Relaxed structures from a DFT study of these cases:
- a Si vacancy with added 2 H near the interface of Si4O5N2 on Si(001)
- a Si vacancy near the interface of Si4O5N2 on Si(001)

They can include metastable forms and reference structures, such as a clean host or a free molecule. Learned potentials proposed many of the starting structures, and made any amorphous part.

A periodic cell (H8N22O54Si153), relaxed in r2SCAN:
237
Lattice="11.5491 0 0 0 11.5491 0 -0.5436 -0.5228 28.8671" pbc="T T T"
O 10.909 7.306 0.166
O 0.396 11.348 0.295
O 3.306 11.321 0.322
Si 10.301 11.424 0.495
Si 2.197 3.556 0.643
Si 9.299 3.852 0.59
O 5.158 6.024 0.593
Si 4.948 11.251 0.632
Si 4.575 7.533 0.653
Si 5.206 3.288 0.829
Si 9.463 7.451 1.008
Si 2.273 7.585 1.014
Si 1.846 11.348 1.118
Si 9.559 1.788 1.816
O 5.557 8.073 1.836
Si 5.471 5.238 2.043
Si 1.785 5.52 2.015
Si 9.545 9.584 1.961
Si 5.485 1.458 2.137
Si 1.833 1.825 2.226
Si 9.364 5.523 2.243
Si 5.53 9.661 2.294
Si 1.813 9.419 2.378
Si 7.581 1.716 3.271
Si 11.351 1.853 3.416
Si 7.38 5.605 3.433
Si 11.398 5.554 3.429
Si 7.611 9.65 3.398
Si 3.639 5.553 3.503
Si 11.333 9.451 3.515
Si 3.691 1.719 3.63
Si 3.681 9.558 3.742
Si 7.489 3.644 4.744
Si 7.49 7.607 4.717
Si 7.576 -0.071 4.829
Si 11.35 7.492 4.814
Si 11.356 11.441 4.791
Si 3.691 3.68 4.917
Si 11.372 3.698 4.863
Si 3.688 7.503 4.875
Si 3.633 11.441 5.053
Si 9.403 7.521 6.142
Si 1.739 3.675 6.242
Si 5.633 3.664 6.222
Si 9.409 3.694 6.17
Si 1.728 7.524 6.192
Si 5.628 7.545 6.19
Si 5.647 11.415 6.229
Si 9.469 11.434 6.206
Si 1.662 11.426 6.262
Si 1.703 9.463 7.544
Si 9.438 9.461 7.519
Si 1.716 1.774 7.622
Si 5.612 1.757 7.599
Si 9.446 1.789 7.581
Si 1.737 5.619 7.586
Si 5.638 5.617 7.562
Si 9.411 5.621 7.552
Si 5.605 9.466 7.559
Si 3.67 1.744 8.936
Si 7.521 1.754 8.947
Si 3.688 5.625 8.929
Si 11.348 5.624 8.937
Si 3.64 9.478 8.884
Si 7.527 9.458 8.915
Si 11.351 9.467 8.914
Si 11.358 1.77 8.97
Si 7.523 5.62 8.961
Si -0.177 -0.177 10.317
Si 3.654 -0.183 10.293
Si 7.521 -0.18 10.298
Si -0.183 3.689 10.306
Si 3.676 3.671 10.277
Si 7.5 3.674 10.29
Si -0.177 7.573 10.293
Si 3.65 7.582 10.277
Si 7.516 7.56 10.31
Si 5.579 -0.187 11.646
Si 9.422 3.636 11.619
Si 5.563 7.637 11.648
Si 9.458 7.583 11.649
Si 1.758 -0.211 11.701
Si 9.441 -0.195 11.667
Si 1.761 3.664 11.652
Si 5.58 3.702 11.661
Si 1.74 7.545 11.686
Si 9.472 5.587 12.867
Si 5.462 5.692 12.935
Si 1.743 1.736 13.041
Si 5.583 1.732 12.988
Si 9.416 1.725 13.02
Si 1.739 5.575 13.008
Si 1.807 9.44 13.126
Si 5.603 9.525 13.122
Si 9.464 9.478 13.092
Si 7.495 5.794 14.052
Si -0.229 5.481 14.296
Si -0.211 1.644 14.386
Si 7.481 1.724 14.383
Si 3.694 1.776 14.389
Si 3.611 5.758 14.442
Si -0.158 9.29 14.435
Si 7.56 9.607 14.513
Si 3.733 9.381 14.567
Si 7.312 3.867 15.281
Si 7.526 7.552 15.632
Si 3.684 3.748 15.715
Si 0.094 7.297 15.675
Si 3.748 -0.119 15.801
Si 11.201 3.546 15.76
Si -0.19 11.257 15.787
Si 7.627 -0.019 16.05
Si 3.583 7.515 16.07
Si 9.567 7.034 16.6
Si 9.043 3.86 16.744
Si 5.637 4.476 16.825
Si 1.716 3.411 16.948
Si 5.721 6.844 16.916
Si 1.746 0.064 17.027
H 1.714 1.714 16.987
Si 5.587 -0.021 17.303
N 9.3 5.445 17.398
Si 9.696 -0.027 17.464
H 1.691 7.872 17.541
O 8.317 2.771 17.8
O 5.375 10.135 18.213
H 10.979 7.87 18.294
O 1.139 8.298 18.251
N 5.659 1.364 18.435
O 6.063 3.978 18.373
N 9.963 7.673 18.436
O 10.271 1.13 18.526
O 1.961 3.655 18.542
O 6.255 6.98 18.499
O 9.515 10.247 18.475
Si 6.909 2.614 18.614
Si 9.738 5.976 18.92
Si 1.853 -0.004 19.42
O 11.162 5.434 19.445
Si 9.389 8.991 19.468
Si 4.428 9.959 19.537
N 3.572 -0.074 19.616
O 3.388 8.708 19.558
Si 1.78 8.5 19.727
Si 4.563 1.338 19.802
Si 7.119 7.05 19.853
Si 10.863 1.362 20.034
N 1.049 1.518 19.98
N 7.805 8.657 19.976
O 7.423 2.321 20.113
Si 1.943 3.051 20.065
N 8.519 5.964 20.086
N 1.209 10.098 20.199
N 3.504 2.538 20.594
O 1.345 7.152 20.619
O 7.567 -0.307 20.793
Si 0.469 5.735 20.799
O 10.375 9.088 20.795
O 5.413 9.695 20.796
O 10.566 0.06 20.939
O 10.163 2.562 20.876
H 6.165 6.819 20.936
O 1.372 4.343 20.96
Si 7.014 9.741 21.047
Si 7.071 1.185 21.235
Si -0.127 10.281 21.255
N 5.391 1.163 21.354
Si 9.036 5.675 21.709
N 10.772 5.901 22.014
H 2.927 0.525 22.1
Si 3.906 1.615 22.092
O 8.639 4.184 22.2
Si 9.272 2.7 22.254
O 8.03 1.66 22.446
O 8.109 6.716 22.529
O 7.329 9.27 22.574
O 0.451 10.452 22.759
Si 7.237 7.825 23.31
O 5.648 7.444 23.362
O 10.2 2.461 23.548
O 3.972 2.057 23.658
Si 10.975 6.184 23.714
H 1.234 4.707 23.759
O 10.829 7.768 24.072
Si 0.996 10.942 24.233
H 7.078 4.4 24.321
N 0.868 5.473 24.31
O 3.234 8.11 24.336
O 2.516 -0.039 24.381
O 9.65 5.559 24.434
O 0.079 0.621 24.73
Si 4.713 7.524 24.686
Si 3.593 1.057 24.931
N 7.847 7.763 24.909
Si 10.468 1.713 24.959
N 7.117 4.965 25.157
N 0.886 9.513 25.157
Si 8.394 6.097 25.312
O 4.918 0.276 25.432
O 4.608 6.034 25.36
Si 10.913 8.777 25.35
O 9.797 9.941 25.419
Si 2.208 8.524 25.549
O 9.183 0.943 25.575
N 5.388 8.623 25.823
O 10.919 2.853 25.994
Si 1.356 5.567 25.97
Si 7.068 8.84 26.032
N 7.275 10.562 26.02
O 3.035 1.973 26.138
Si 5.74 5.153 26.16
O 1.81 7.098 26.209
Si 8.9 11.037 26.234
O 2.488 4.491 26.396
Si 5.937 -0.076 26.665
O 10.874 7.937 26.724
O 2.977 9.396 26.657
N 5.107 3.683 26.792
N 8.879 6.162 26.936
Si 3.411 3.307 27.021
N 0.016 5.283 27.018
Si 4.467 9.104 27.18
O 6.493 1.305 27.305
Si -0.398 3.65 27.372
O 6.3 6.045 27.406
Si 10.462 6.531 27.431
O 7.47 8.387 27.545
O 9.236 11.039 27.823
Si 6.092 2.764 27.93
Si 7.633 6.8 27.945
N 5.112 10.539 27.891
O 0.743 2.838 28.168
O 4.378 7.883 28.216
O 9.929 3.65 28.396
O 7.461 3.447 28.453
H 1.213 7.311 28.526
N 3.2 2.995 28.731

A periodic cell (H8N22O54Si153), relaxed in r2SCAN:
237
Lattice="11.5491 0 0 0 11.5491 0 -0.5436 -0.5228 28.8671" pbc="T T T"
O 10.912 7.302 0.181
O 0.398 11.345 0.304
O 3.31 11.319 0.332
Si 10.304 11.42 0.503
Si 2.201 3.55 0.649
Si 9.301 3.849 0.6
O 5.157 6.018 0.6
Si 4.952 11.248 0.637
Si 4.577 7.529 0.66
Si 5.21 3.282 0.835
Si 9.466 7.448 1.019
Si 2.276 7.581 1.021
Si 1.849 11.344 1.125
Si 9.564 1.785 1.824
O 5.56 8.066 1.844
Si 5.473 5.232 2.048
Si 1.789 5.515 2.02
Si 9.55 9.581 1.968
Si 5.491 1.453 2.143
Si 1.838 1.821 2.233
Si 9.366 5.52 2.252
Si 5.535 9.656 2.297
Si 1.818 9.415 2.383
Si 7.586 1.712 3.276
Si 11.357 1.849 3.422
Si 11.403 5.55 3.433
Si 7.382 5.601 3.438
Si 7.616 9.646 3.401
Si 3.643 5.549 3.507
Si 11.338 9.447 3.52
Si 3.697 1.716 3.634
Si 3.687 9.554 3.745
Si 7.495 3.64 4.747
Si 7.495 7.604 4.72
Si 7.582 -0.076 4.831
Si 11.356 7.488 4.818
Si 11.363 11.437 4.794
Si 3.697 3.677 4.92
Si 11.379 3.695 4.867
Si 3.695 7.499 4.877
Si 3.641 11.436 5.055
Si 9.409 7.517 6.143
Si 1.747 3.671 6.245
Si 5.639 3.66 6.224
Si 9.415 3.69 6.172
Si 1.736 7.52 6.194
Si 5.635 7.542 6.192
Si 5.655 11.411 6.23
Si 9.477 11.428 6.206
Si 1.67 11.421 6.263
Si 1.712 9.459 7.544
Si 9.447 9.458 7.519
Si 1.726 1.768 7.62
Si 5.619 1.752 7.598
Si 9.453 1.783 7.578
Si 1.746 5.616 7.587
Si 5.648 5.614 7.563
Si 9.419 5.618 7.553
Si 5.614 9.463 7.559
Si 3.679 1.739 8.934
Si 7.529 1.747 8.943
Si 3.698 5.621 8.928
Si 11.356 5.621 8.937
Si 3.651 9.476 8.883
Si 7.537 9.456 8.914
Si 11.361 9.463 8.913
Si 11.366 1.764 8.963
Si 7.532 5.616 8.962
Si -0.17 -0.178 10.312
Si 3.663 -0.187 10.292
Si 7.533 -0.184 10.299
Si -0.175 3.68 10.296
Si 3.686 3.665 10.274
Si 7.515 3.666 10.284
Si -0.171 7.571 10.292
Si 3.66 7.58 10.275
Si 7.532 7.559 10.309
Si 5.588 -0.186 11.646
Si 9.436 3.625 11.614
Si 1.767 3.655 11.641
Si 5.596 3.686 11.65
Si 5.576 7.635 11.642
Si 1.765 -0.205 11.694
Si 9.453 -0.198 11.666
Si 1.75 7.544 11.68
Si 9.469 7.581 11.654
Si 9.495 5.575 12.856
Si 5.509 5.679 12.912
Si 1.749 1.738 13.041
Si 5.598 1.729 12.996
Si 9.431 1.719 13.019
Si 1.723 5.568 12.989
Si 1.788 9.445 13.114
Si 5.638 9.523 13.118
Si 9.481 9.479 13.094
Si 7.528 5.772 14.047
Si -0.222 5.493 14.306
Si -0.2 1.641 14.391
Si 7.498 1.713 14.385
Si 3.701 1.784 14.389
Si 3.63 5.687 14.373
Si -0.15 9.282 14.457
Si 3.734 9.47 14.52
Si 7.584 9.602 14.524
Si 7.353 3.851 15.287
Si 7.647 7.531 15.612
Si 3.702 3.747 15.733
Si 0.14 7.295 15.689
Si 3.747 -0.085 15.828
Si 11.214 3.548 15.755
Si -0.184 11.258 15.797
Si 3.869 7.52 15.881
Si 7.641 -0.022 16.059
Si 9.65 7.079 16.727
Si 9.073 3.867 16.769
Si 5.678 4.454 16.825
Si 5.883 6.81 16.933
H 2.755 7.5 16.853
H 1.714 1.724 16.998
Si 1.718 3.429 16.957
Si 1.738 0.081 17.056
Si 5.601 -0.019 17.314
N 9.338 5.433 17.415
Si 9.704 -0.032 17.482
O 8.334 2.767 17.808
H 0.169 8.004 18.233
O 5.364 10.13 18.2
O 1.1 8.3 18.271
N 5.675 1.361 18.446
O 6.078 3.967 18.377
N 9.864 7.65 18.43
O 10.286 1.133 18.532
O 1.968 3.662 18.549
O 6.311 6.974 18.517
O 9.495 10.253 18.482
Si 6.931 2.606 18.629
Si 9.73 6.012 18.947
Si 9.409 8.949 19.434
Si 1.858 0.009 19.459
O 11.154 5.444 19.473
O 3.344 8.73 19.489
Si 4.414 9.956 19.528
N 3.58 -0.064 19.616
Si 1.738 8.511 19.732
Si 4.571 1.344 19.812
Si 7.16 7.057 19.892
Si 10.863 1.367 20.049
N 1.05 1.533 19.998
N 7.821 8.663 20.015
O 7.432 2.316 20.13
Si 1.945 3.064 20.078
N 8.514 5.931 20.126
N 1.232 10.127 20.25
N 3.509 2.546 20.597
O 1.347 7.162 20.649
O 7.552 -0.309 20.815
Si 0.466 5.747 20.815
O 10.394 9.083 20.776
O 5.401 9.68 20.782
O 10.559 0.066 20.949
O 10.158 2.565 20.89
H 6.166 6.832 20.942
O 1.38 4.355 20.97
Si 7.007 9.734 21.061
Si 7.072 1.182 21.255
Si -0.139 10.282 21.266
N 5.391 1.172 21.366
Si 9.038 5.66 21.739
N 10.775 5.893 22.04
H 2.921 0.538 22.102
Si 3.905 1.624 22.099
Si 9.276 2.692 22.275
O 8.644 4.175 22.251
O 8.032 1.653 22.466
O 8.114 6.71 22.558
O 7.296 9.269 22.599
O 0.415 10.454 22.783
Si 7.231 7.819 23.325
O 5.646 7.422 23.38
O 10.215 2.438 23.558
O 3.969 2.058 23.668
Si 10.979 6.179 23.733
H 1.259 4.726 23.766
O 10.828 7.763 24.092
Si 0.99 10.938 24.245
H 7.082 4.4 24.335
N 0.874 5.472 24.33
O 2.515 -0.044 24.382
O 3.233 8.101 24.352
O 9.659 5.554 24.462
Si 4.712 7.515 24.7
O 0.088 0.616 24.772
Si 3.589 1.052 24.936
N 7.846 7.76 24.924
Si 10.472 1.706 24.977
N 7.12 4.963 25.174
N 0.888 9.509 25.172
Si 8.396 6.097 25.327
O 4.915 0.272 25.439
O 4.605 6.029 25.383
Si 10.914 8.774 25.365
O 9.798 9.938 25.434
O 9.182 0.94 25.59
Si 2.208 8.52 25.563
N 5.387 8.619 25.833
O 10.911 2.855 26.008
Si 1.361 5.566 25.987
Si 7.068 8.836 26.043
N 7.275 10.558 26.03
O 3.035 1.968 26.146
Si 5.743 5.149 26.174
O 1.816 7.096 26.232
Si 8.899 11.033 26.244
O 2.491 4.488 26.414
Si 5.937 -0.079 26.669
O 10.877 7.938 26.743
O 2.978 9.396 26.669
N 5.11 3.677 26.803
Si 3.414 3.3 27.029
N 0.02 5.282 27.034
N 8.88 6.163 26.952
Si 4.468 9.101 27.188
O 6.495 1.3 27.312
Si -0.396 3.651 27.383
O 6.302 6.039 27.424
Si 10.464 6.53 27.445
O 7.465 8.386 27.56
O 9.233 11.034 27.835
Si 6.096 2.758 27.936
N 5.114 10.537 27.898
Si 7.633 6.799 27.958
O 0.744 2.833 28.176
O 4.38 7.882 28.228
O 9.936 3.652 28.414
O 7.466 3.44 28.462
H 1.214 7.309 28.534
N 3.204 2.986 28.74

A periodic cell (H8N22O54Si153), relaxed in r2SCAN:
237
Lattice="11.5491 0 0 0 11.5491 0 -0.5436 -0.5228 28.8671" pbc="T T T"
O 10.925 7.293 0.145
O 3.326 11.323 0.342
O 0.425 11.354 0.317
Si 10.33 11.412 0.522
Si 9.314 3.832 0.556
O 5.164 6.029 0.606
Si 4.969 11.259 0.643
Si 2.199 3.567 0.689
Si 4.596 7.543 0.669
Si 5.185 3.283 0.842
Si 9.494 7.452 1.011
Si 2.301 7.591 1.044
Si 1.872 11.355 1.146
Si 9.593 1.79 1.824
O 5.603 8.083 1.831
Si 5.496 5.236 2.049
Si 9.592 9.577 1.987
Si 1.831 5.531 2.061
Si 5.512 1.463 2.154
Si 9.425 5.509 2.223
Si 1.871 1.828 2.264
Si 5.577 9.669 2.298
Si 1.856 9.43 2.408
Si 7.617 1.723 3.284
Si 11.385 1.86 3.435
Si 7.433 5.594 3.422
Si 7.655 9.653 3.415
Si 3.694 5.562 3.54
Si 11.438 5.561 3.45
Si 11.378 9.457 3.542
Si 3.735 1.724 3.664
Si 3.737 9.569 3.761
Si 7.545 7.603 4.722
Si 7.627 -0.063 4.846
Si 7.542 3.65 4.762
Si 11.4 7.499 4.838
Si 11.407 11.451 4.811
Si 11.424 3.705 4.884
Si 3.749 7.518 4.903
Si 3.753 3.685 4.953
Si 3.696 11.447 5.087
Si 9.525 -0.1 6.222
Si 9.466 3.706 6.191
Si 1.784 7.536 6.212
Si 9.455 7.536 6.16
Si 5.694 7.556 6.214
Si 1.717 -0.111 6.283
Si 1.794 3.685 6.267
Si 5.7 3.669 6.263
Si 5.713 11.434 6.267
Si 9.502 9.482 7.537
Si 1.783 1.784 7.647
Si 9.52 1.8 7.602
Si 1.8 5.634 7.607
Si 5.709 5.632 7.593
Si 9.478 5.637 7.568
Si 1.761 9.476 7.565
Si 5.679 9.481 7.59
Si 5.697 1.767 7.661
Si -0.135 9.487 8.939
Si 3.703 9.498 8.902
Si 7.607 9.491 8.946
Si -0.122 1.784 8.999
Si 3.731 1.759 8.973
Si 7.632 1.767 9.007
Si -0.136 5.644 8.958
Si 3.753 5.641 8.951
Si 7.604 5.642 8.986
Si 3.713 -0.175 10.329
Si -0.111 3.709 10.325
Si 3.737 3.694 10.308
Si 7.616 3.708 10.331
Si -0.107 7.595 10.316
Si 3.719 7.604 10.293
Si 7.623 7.59 10.326
Si -0.103 -0.161 10.352
Si 7.634 -0.17 10.371
Si 5.672 3.711 11.65
Si 5.661 7.675 11.624
Si 5.651 -0.13 11.662
Si 1.815 3.692 11.687
Si 9.535 3.679 11.689
Si 1.81 7.572 11.705
Si 9.55 7.6 11.703
Si 1.816 -0.182 11.753
Si 9.568 -0.212 11.77
Si 5.619 5.718 12.87
Si 5.607 1.784 13.029
Si 1.789 5.617 13.036
Si 9.636 5.641 12.965
Si 1.782 1.775 13.086
Si 9.492 1.751 13.061
Si 5.752 9.561 13.089
Si 1.861 9.449 13.169
Si 9.646 9.426 13.227
Si 7.607 5.769 14.058
Si 3.763 5.727 14.312
Si -0.164 1.694 14.447
Si 7.526 1.72 14.381
Si 3.711 1.912 14.449
Si -0.084 5.577 14.483
Si 3.858 9.547 14.473
Si 7.668 9.618 14.538
Si 0.039 9.231 14.698
Si 7.319 3.846 15.284
Si 7.726 7.541 15.599
Si -0.151 -0.25 15.833
Si 3.79 -0.025 15.774
Si -0.281 3.585 15.834
Si 3.572 3.913 15.796
Si 4.024 7.583 15.763
Si 7.666 -0.013 16.064
Si 0.321 7.267 16.245
Si 9.051 3.83 16.741
H 2.902 7.541 16.721
Si 5.633 4.464 16.807
Si 9.65 7.043 16.832
Si 5.95 6.803 16.913
Si 1.792 0.276 16.957
H 1.799 1.774 16.981
Si 1.566 4.483 17.057
Si 5.602 0.002 17.278
N 9.216 5.397 17.422
Si 9.692 -0.082 17.499
O 8.3 2.745 17.806
O 0.982 8.102 17.78
O 5.339 10.141 18.151
N 5.643 1.354 18.44
O 6.047 3.969 18.363
O 6.244 6.998 18.523
N 9.699 7.558 18.526
O 9.457 10.181 18.481
O 10.195 1.078 18.582
Si 6.894 2.608 18.622
O 1.936 3.787 18.551
Si 9.546 5.925 18.974
Si 1.597 8.606 19.14
O 3.225 8.734 19.224
Si 1.811 0.044 19.265
Si 4.34 9.946 19.427
O 10.969 5.284 19.469
Si 9.34 8.903 19.467
N 3.515 -0.086 19.597
Si 4.518 1.324 19.783
N 1.002 1.524 19.928
Si 7.066 7.045 19.912
N 1.059 10.084 19.87
Si 1.903 3.047 19.985
Si 10.827 1.335 20.062
O 7.376 2.31 20.137
N 7.755 8.633 20.07
N 8.352 5.845 20.163
O 1.302 7.024 20.39
N 3.456 2.539 20.55
O 5.279 9.593 20.706
O 7.435 -0.342 20.794
Si 0.279 5.536 20.786
O 10.365 9.03 20.787
O 10.113 2.522 20.922
H 6.053 6.836 20.95
H 2.112 7.008 20.925
O 10.586 0.03 20.989
O 1.284 4.268 20.997
Si 6.882 9.707 21.051
Si -0.114 10.217 21.142
Si 6.997 1.162 21.24
N 5.316 1.152 21.353
Si 8.913 5.613 21.759
N 10.68 5.848 22.024
H 2.818 0.567 22.075
Si 3.83 1.627 22.065
Si 9.204 2.648 22.288
O 8.557 4.129 22.282
O 7.973 1.595 22.459
O 8.049 6.706 22.571
O 7.148 9.265 22.604
O 0.648 10.333 22.586
Si 7.158 7.814 23.331
O 5.589 7.365 23.394
O 3.918 2.055 23.64
O 10.133 2.457 23.587
Si 10.921 6.159 23.72
H 1.084 4.601 23.795
O 10.785 7.748 24.041
Si 1.029 10.872 24.106
N 0.834 5.454 24.284
O 3.208 8.086 24.337
O 2.524 -0.076 24.367
H 7.041 4.383 24.361
O 0.037 0.526 24.515
O 9.605 5.545 24.456
Si 4.679 7.504 24.724
Si 3.58 1.045 24.915
Si 10.508 1.649 24.933
N 7.8 7.765 24.92
N 0.867 9.481 25.088
N 7.074 4.971 25.182
Si 8.349 6.103 25.327
Si 10.894 8.755 25.323
O 4.923 0.29 25.416
O 4.562 6.036 25.435
O 9.776 9.91 25.427
Si 2.175 8.5 25.542
O 9.247 0.918 25.637
N 5.355 8.637 25.827
O -0.449 2.742 25.96
Si 1.327 5.535 25.953
Si 7.038 8.848 26.047
N 7.272 10.567 26.037
O 3.026 1.946 26.14
Si 5.712 5.152 26.203
O 1.782 7.065 26.19
Si 8.907 11.011 26.265
O 2.451 4.451 26.383
Si 5.93 -0.064 26.661
O 10.881 7.9 26.688
O 2.93 9.372 26.661
N 5.084 3.675 26.812
N 8.854 6.173 26.943
Si 3.39 3.284 27.025
N -0.018 5.237 26.991
Si 4.431 9.118 27.184
O 6.493 1.313 27.31
Si -0.394 3.59 27.337
O 6.289 6.043 27.443
Si 10.451 6.505 27.412
O 7.438 8.392 27.561
N 5.088 10.555 27.879
O 9.246 10.982 27.852
Si 6.066 2.757 27.953
Si 7.622 6.81 27.968
O 9.829 3.536 28.221
O 4.367 7.9 28.227
O 0.694 2.847 28.257
O 7.402 3.461 28.532
H 1.232 7.295 28.553
N 3.179 2.989 28.739

A periodic cell (H8N22O54Si153), relaxed in r2SCAN:
237
Lattice="11.5491 0 0 0 11.5491 0 -0.5436 -0.5228 28.8671" pbc="T T T"
O 10.917 7.28 0.127
O 3.323 11.32 0.332
O 0.425 11.353 0.306
Si 9.308 3.826 0.544
Si 10.329 11.409 0.507
O 5.165 6.022 0.601
Si 4.964 11.246 0.644
Si 2.192 3.568 0.69
Si 4.59 7.534 0.664
Si 5.18 3.281 0.84
Si 9.488 7.444 0.995
Si 2.295 7.589 1.035
Si 1.87 11.355 1.137
Si 9.589 1.787 1.811
O 5.591 8.076 1.83
Si 5.494 5.233 2.046
Si 9.587 9.573 1.967
Si 5.506 1.457 2.146
Si 1.823 5.532 2.056
Si 9.421 5.505 2.209
Si 1.868 1.827 2.258
Si 5.568 9.661 2.298
Si 1.852 9.429 2.399
Si 7.614 1.725 3.269
Si 11.38 1.862 3.423
Si 7.431 5.596 3.411
Si 11.43 5.563 3.442
Si 7.652 9.652 3.399
Si 3.689 5.562 3.532
Si 11.372 9.458 3.528
Si 3.731 1.724 3.657
Si 3.729 9.57 3.759
Si 7.539 3.652 4.748
Si 7.542 7.605 4.707
Si 7.626 -0.061 4.827
Si 11.392 7.503 4.827
Si 11.402 11.454 4.796
Si 3.748 3.687 4.945
Si 11.418 3.707 4.873
Si 3.742 7.518 4.896
Si 3.691 11.45 5.082
Si 9.447 7.543 6.149
Si 9.52 -0.093 6.204
Si 5.699 3.674 6.249
Si 9.459 3.712 6.178
Si 1.775 7.541 6.202
Si 5.692 7.559 6.199
Si 1.708 -0.105 6.272
Si 5.716 -0.112 6.251
Si 1.787 3.689 6.257
Si 9.492 9.494 7.519
Si 1.776 1.789 7.638
Si 5.703 1.772 7.643
Si 9.513 1.807 7.586
Si 1.794 5.639 7.596
Si 5.709 5.637 7.579
Si 9.47 5.644 7.554
Si 1.75 9.483 7.553
Si 5.678 9.486 7.571
Si 3.737 1.76 8.947
Si -0.146 5.654 8.944
Si 3.752 5.651 8.931
Si -0.151 9.497 8.923
Si 3.701 9.509 8.877
Si 7.602 9.505 8.932
Si -0.135 1.792 8.986
Si 7.633 1.778 8.999
Si 7.601 5.654 8.978
Si -0.124 -0.152 10.338
Si 3.711 -0.167 10.307
Si -0.12 3.72 10.311
Si 3.749 3.695 10.274
Si 7.618 3.722 10.325
Si -0.119 7.606 10.3
Si 3.724 7.62 10.265
Si 7.622 7.607 10.314
Si 7.612 -0.159 10.363
Si 1.826 3.69 11.637
Si 5.671 3.73 11.637
Si 5.661 7.711 11.604
Si 1.808 -0.181 11.714
Si 5.632 -0.122 11.667
Si 9.536 3.695 11.697
Si 1.811 7.596 11.664
Si 9.546 7.62 11.703
Si 9.543 -0.209 11.757
Si 5.625 5.751 12.833
Si 1.771 1.776 13.039
Si 5.579 1.806 13.021
Si 9.458 1.754 13.049
Si 1.839 5.623 12.953
Si 9.601 5.664 12.981
Si 1.876 9.468 13.139
Si 5.725 9.572 13.106
Si 9.636 9.44 13.231
Si 7.574 5.811 14.081
Si 3.784 5.842 14.27
Si -0.173 1.65 14.393
Si 7.492 1.739 14.385
Si 3.666 1.936 14.433
Si -0.03 5.572 14.389
Si 3.835 9.507 14.502
Si 7.654 9.618 14.542
Si 0.061 9.232 14.658
Si 7.207 3.874 15.27
Si 11.13 3.534 15.731
Si 3.457 4.003 15.691
Si 7.677 7.56 15.651
Si -0.146 -0.263 15.818
Si 3.769 -0.013 15.752
Si 3.664 7.582 15.872
Si 7.649 -0.001 16.064
Si 0.502 7.289 16.258
Si 1.287 4.871 16.593
Si 8.951 3.853 16.707
Si 5.515 4.513 16.783
Si 9.723 7.039 16.789
Si 5.762 6.869 16.888
Si 1.782 0.306 16.951
H 1.745 1.804 16.987
Si 5.573 0.009 17.27
N 9.251 5.395 17.382
Si 9.693 -0.077 17.48
O 8.239 2.782 17.809
O 1.001 8.082 17.815
O 5.319 10.137 18.128
O 5.936 3.961 18.334
N 5.613 1.341 18.468
H 3.185 3.924 18.513
O 6.185 6.985 18.499
N 9.763 7.545 18.494
O 9.491 10.175 18.456
O 10.204 1.087 18.566
Si 6.832 2.626 18.621
O 2.264 3.678 18.667
Si 9.573 5.915 18.939
Si 1.621 8.59 19.163
Si 1.822 0.025 19.258
O 3.244 8.702 19.26
Si 9.369 8.886 19.428
Si 4.353 9.921 19.423
O 10.984 5.253 19.455
N 3.516 -0.121 19.62
Si 4.538 1.259 19.846
N 1.019 1.511 19.941
Si 7.057 7.033 19.856
N 1.069 10.07 19.871
Si 10.836 1.331 20.048
N 7.773 8.614 20.007
O 7.334 2.33 20.136
Si 1.969 2.969 20.125
N 8.359 5.838 20.116
O 1.308 6.982 20.416
O 7.496 -0.359 20.734
N 3.497 2.454 20.698
O 5.32 9.582 20.682
Si 0.278 5.506 20.781
O 10.367 9.024 20.771
O 10.131 2.523 20.906
H 6.077 6.83 20.926
O 10.595 0.025 20.971
O 1.27 4.223 21.01
H 2.081 6.998 21.003
Si 6.927 9.693 21.005
Si -0.113 10.208 21.134
Si 7.041 1.131 21.217
N 5.37 1.05 21.391
Si 8.904 5.601 21.72
N 10.67 5.826 22.007
Si 3.902 1.508 22.148
H 2.941 0.405 22.151
O 8.549 4.116 22.248
Si 9.223 2.647 22.271
O 8.021 1.563 22.429
O 8.043 6.684 22.546
O 7.192 9.251 22.559
O 0.646 10.323 22.58
Si 7.166 7.808 23.302
O 5.59 7.383 23.373
O 10.144 2.471 23.579
O 3.947 2.002 23.696
Si 10.909 6.143 23.702
H 1.058 4.574 23.792
O 10.777 7.734 24.018
Si 1.017 10.855 24.107
H 7.026 4.38 24.335
N 0.826 5.44 24.267
O 3.206 8.081 24.325
O 2.504 -0.096 24.408
O 9.597 5.528 24.441
O 0.022 0.513 24.494
Si 4.681 7.501 24.707
Si 10.503 1.643 24.92
N 7.8 7.754 24.897
Si 3.571 1.005 24.967
N 0.858 9.46 25.081
N 7.066 4.957 25.163
Si 8.341 6.088 25.309
Si 10.884 8.736 25.305
O 4.91 0.242 25.449
O 4.561 6.026 25.407
O 9.773 9.899 25.41
Si 2.173 8.487 25.534
O 9.238 0.909 25.613
N 5.356 8.625 25.819
Si 1.321 5.52 25.938
O -0.445 2.721 25.956
Si 7.04 8.834 26.031
N 7.273 10.554 26.032
O 3.017 1.919 26.177
Si 5.704 5.14 26.185
O 1.78 7.049 26.175
Si 8.907 11.002 26.248
O 2.445 4.434 26.363
Si 5.936 -0.087 26.679
O 10.87 7.878 26.667
O 2.931 9.355 26.654
N 5.076 3.665 26.802
N 8.845 6.153 26.926
Si 3.383 3.278 27.029
N -0.023 5.221 26.977
Si 4.433 9.101 27.179
O 6.489 1.3 27.315
Si -0.397 3.576 27.329
O 6.281 6.032 27.423
Si 10.441 6.486 27.395
O 7.442 8.376 27.542
O 9.254 10.983 27.834
Si 6.059 2.75 27.948
N 5.095 10.529 27.89
Si 7.616 6.793 27.952
O 9.821 3.523 28.204
O 4.365 7.881 28.218
O 0.69 2.841 28.257
O 7.395 3.458 28.521
H 1.225 7.293 28.544
N 3.174 3 28.743
